the reaction NH3* + F* → NH2* + HF* on Co/Si-terminated CoSi2(110)
functional: optB88-vdW//rev-vdW-DF2
remark: not checked against measurements
reaction energy (each species adsorbed separately): 1.03 eV

beta-Ga2O3 in C2/m, Be on Ga's site next to interstitial H, in its lowest form at each charge
functional: hybrid DFT (HSE06)
remark: not checked against measurements
relaxation volume (charge +1, Fermi level at the valence band top): -4.2 Å³
relaxation volume (charge +1, Fermi level at the conduction band bottom): 3.2 Å³

F at the Σ9 (114)[1-10] symmetric tilt grain boundary in fcc Cu, one solute atom per 1.08 nm²
functional: DFT (r2SCAN)
remark: only its sign was checked against measurements
Rice-Wang change in the work of separation per solute atom (negative if embrittling) (solute at its most stable site on either fracture surface): -2.19 eV
change in the work of separation per area (solute at its most stable site on either fracture surface): -0.32 J/m²

product complex (PC) for the ligand exchange TaCl5(g) + GeH4(g) → TaHCl4(g) + GeH3Cl(g), in the singlet electronic state
functional: ωB97M-V//ωB97X-D3(BJ)
remark: not checked against measurements
enthalpy at 298 K relative to the separated reactants: 27.4 kJ/mol

Si diffusion along the Σ19 (331)[1-10] symmetric tilt grain boundary in fcc Al
functional: DFT-PBEsol
remark: the same calculation in r2SCAN missed its lab check
activation energy including any defect formation (along [1-10]): 0.34 eV
activation energy including any defect formation (along [11-6]): 1.02 eV
activation energy in the easiest direction minus the bulk's: -0.94 eV
activation energy in the easiest direction minus the bulk's, plus the segregation energy: -1.18 eV

polar orthorhombic (Pca21) Hf0.5Zr0.5O2 with Sr on 6.25% of the cation sites and Ta on 12.5% of the cation sites, stress-free, one quasi-random Hf13Zr13Ta4Sr2O64 cell, uniform polarization reversal with the polar and spacer layers swapping roles
functional: DFT-PBEsol
remark: the same calculation in r2SCAN+rVV10 missed its lab check; another path to the same state is lower; real films switch at far lower fields
intrinsic coercive field from the path's steepest slope (forward): 9.6 MV/cm
intrinsic coercive field from the path's steepest slope (backward): 9.1 MV/cm

MgO, Ag on the Mg site, charge -1, atom: O with 5 Mg at 1.95 to 2.10 Å and 1 Ag at 2.31 Å, 2.3 Å from the defect
functional: DFT (r2SCAN)
Bader charge of O (ground state): -1.60 e
change in the Bader charge of O (from the perfect crystal): 0.07 e

reactant complex of the gas-phase abstraction Co(tmeda)Cl2 + NH2 → Co(CH3N(CH3)CH2CHN(CH3)CH3)Cl2 + NH3, triplet; tmeda: tetramethylethylenediamine
functional: PBE0-D3(BJ)//ωB97X-D3(BJ)
remark: not checked against measurements; spin-contaminated
enthalpy at 298 K relative to the separated reactants: -31.1 kJ/mol

a single Co adatom on Ru(0001) with Zr in a quarter of its top layer
functional: RPBE
remark: the same calculation in r2SCAN+rVV10 missed its lab check on metal adatoms; the added element's arrangement is assumed
adsorption energy from the free atom (negative if bound): -3.992 eV

amorphous InZnO_x (In/Zn = 1/3), O atom (bonded to 3 In and 1 Zn; 2.78 Å from the defect) at interstitial H (charge -1; as a hydroxyl; nearest metals In at 2.4 Å, In at 2.5 Å, Zn at 2.6 Å, Zn at 2.8 Å and In at 3.0 Å)
functional: HSE06 on r²SCAN geometries
remark: such values missed their lab check; a learned potential made the glass; it may ionize in a larger cell; metals trap two of the electrons, and in HSE06 such forms are almost never as stable as charge +1
quadrupole coupling C_Q of ¹⁷O: 4.53 MHz

AlN, Zr–Zr complex (Zr_{Al}–Zr_{Al}), charge +1, spin 1/2, about Cs symmetry, nucleus: N with 3 Al at 1.87 to 1.89 Å and 1 Zr at 2.09 Å, 2.09 Å from the atom with the most spin, mean of 2 alike
functional: r²SCAN on HSE06 geometries
quadrupole coupling eQVzz/h of ¹⁴N: -0.96 MHz
net spin on the atom (in its Voronoi cell): 0.038 electrons

α-cristobalite SiO2(101) with a single-silanol density of 4.9 nm⁻², reaction O-Si(SiCl3)Cl2* + H2O → O-SiCl2(OH)* + SiHCl3 (co-reactant's ligand exchange; following O-H* + Si2Cl6 → O-Si(SiCl3)Cl2* + HCl; the grafted Si is bonded to one O of the surface; SiCl3 = trichlorosilyl), calculated in a cell of 1.63 square nanometers
functional: HSE06-D3(BJ)//r²SCAN+rVV10
remark: r2SCAN+rVV10 missed its lab check on barriers; a higher saddle may lie on the way; other bonds change too
activation barrier (from the adsorbed state): 1.87 eV
transition-state energy (relative to the separated reactants): 1.18 eV
reverse barrier (from the adsorbed products): 2.44 eV